DFT results

Within PBEsol, the neutral V_Ti defect (site 2 of 5) in Ti7WCu8 in #38 (32-atom supercell, elemental reference states) is found to have an energy of formation of 3.1 eV.
The neutral La_i defect in LaAg3Sb2 in #164 (36-atom supercell, elemental reference states) was studied in LDA (remark: doubtful: it includes the strain energy of another functional's geometry), where its energy of formation equals 2.0 eV.
Within PET-OMat-S (machine-learned potential), the neutral V_Cd defect (site 3 of 3) in MgCd3S3Se in #156 (32-atom supercell, elemental reference states) is found to have an energy of formation of 3.1 eV.
Within PBEsol, the neutral V_Ti defect (next to 4 Mo, 4 Ni and 6 Ti) in Ti3MoNi2 in #123 (24-atom supercell, elemental reference states) is found to have an energy of formation of 3.1 eV.
Within PBEsol, the neutral V_N defect (site 2 of 6) in W2MoAl3N6 in #156 (48-atom supercell, elemental reference states) is found to have an energy of formation of 2.3 eV.
Within PET-MAD-S 1.6 (machine-learned potential), a neutral Te vacancy in La4PoTe3 in Pm-3m (32-atom cell, from the pure elements) is found to have an energy of formation of 4.2 eV.
The neutral V_Ga defect in BaAg2GaGe in #129 (30-atom supercell, elemental reference states) was studied in PBEsol, where its energy of formation equals 1.1 eV.
A neutral Ba vacancy in Ba2La2NiTe2O12 in R-3 (38-atom cell, from the pure elements) was studied in r²SCAN, where its energy of formation equals 10.1 eV.